Calculated properties

compound & space group & method & result \\
\hline
CaRhSbO6 & P-31c & r2SCAN & states at Fermi level with spin-orbit coupling 0.21 per eV per atom \\
hexagonal InAuTi4N2 & P-6m2 & r2SCAN & states at Fermi level with spin-orbit coupling 0.53 per eV per atom \\
tetragonal PtRhFe6 & P4/mmm & r2SCAN & states at Fermi level with spin-orbit coupling 0.48 per eV per atom; cohesive energy with spin-orbit coupling 4.92 eV/atom \\
TlMo3Se3 & P63/m & r2SCAN & states at Fermi level with spin-orbit coupling 0.017 per eV per atom \\